Simulation summary

| Compound | Symmetry | System | Method | E_f [eV/atom] | lab value |
|---|---|---|---|---|---|
| K₅Ni₂O₄F | P4/ncc, tetragonal | - | r2SCAN+U | -1.53 | - |
| PMW (Pb₂MgWO₆) | Pnma, orthorhombic | - | DFT (r2SCAN) | -2.10 | - |
| Re₂CoGaGe₄ | P4̄n2, tetragonal | - | DFT (r2SCAN) | 0.08 | - |
| Pa₂Fe₃Co | Pmna, orthorhombic | - | DFT (r2SCAN) | -0.05 | - |
| Au₄Al₃ | Im3̄m, cubic | - | DFT (r2SCAN) | -0.32 | - |
| BeS₂ | Pa3̄, cubic | - | hybrid DFT (HSE06) | -0.49 | - |
| lead ferrotantalate (Pb₂FeTaO₆) | R3, rhombohedral | - | r2SCAN+U | -2.10 | - |
| (NF₃)(CF₄) | Cm, monoclinic | - | HSE06+D3 | -1.34 | - |
| Ge5O6 | F-43m | - | DFT (r2SCAN) | -1.30 | - |
| Ca2ScIn2GaO8 | Pmc21 | - | hybrid DFT (HSE06) | -2.46 | - |
| La₃MnON₄ | I4/mcm, tetragonal | - | r2SCAN+U | -1.60 | - |
| NiO2 | I4/m | - | r2SCAN+U | -0.64 | - |
| TlGaTe2 | I4/mcm | - | DFT (r2SCAN) | -0.46 | - |
| GeW₁₈O₃₈ | P3, trigonal | - | r2SCAN+U | -1.90 | - |
| MgBe₁₃Te₁₄ | P3, trigonal | - | DFT (r2SCAN) | -0.48 | - |
| Ag₂GaAl₃ | P3̄m1, trigonal | - | DFT (r2SCAN) | 0.01 | - |
| NaSbTe₂ | R3̄m, rhombohedral | - | r2SCAN+rVV10 | -0.54 | - |
| AgIn₂AlTe₄ | P3m1, trigonal | - | DFT (r2SCAN) | -0.37 | - |
| manganese ditelluride (MnTe₂) | P3̄m1, trigonal | - | DFT (r2SCAN) | -0.40 | MnTe2 (Pa-3): formation enthalpy = -125.6 kJ/mol, or -0.4339 eV/atom |
| (C₂H₆)(CH₄)(HCl)₂(PBrF₂) | P1̄, triclinic | - | r2SCAN+rVV10 | -0.60 | - |
| Ag₃Cd₃In | I4mm, tetragonal | - | DFT (r2SCAN) | -0.03 | - |
| LiMg₂Ni₄AlO₈ | I4/mmm, tetragonal | - | r2SCAN+U | -2.15 | - |
| Ru2Ir2BeSi2 | Pnma | - | DFT (r2SCAN) | -0.58 | - |
| rhodium ditelluride (RhTe₂) | R3̄m, rhombohedral | - | DFT (r2SCAN) | -0.39 | - |
| Se2S | P21/c | - | DFT (r2SCAN) | 0.04 | - |
| YBi2Se4 | R-3m | - | r2SCAN+D4 | -0.89 | - |
| Ti₂NbC₂ | C2/c, monoclinic | - | DFT (r2SCAN) | -0.78 | - |
| disilicon trioxide (Si₂O₃) | P6₃22, hexagonal | - | DFT (r2SCAN) | -2.58 | - |
| TiGe₃O₈ | Pmmm, orthorhombic | - | hybrid DFT (HSE06) | -2.06 | - |
| BiCrMoO₆ | Pna2₁, orthorhombic | - | r2SCAN+U | -1.93 | - |
| FeAlV2O8 | P-1 | - | r2SCAN+U | -2.40 | - |
| C14 Laves phase TmRu₂ | - | spin-restricted | DFT (r2SCAN) | -0.40 | - |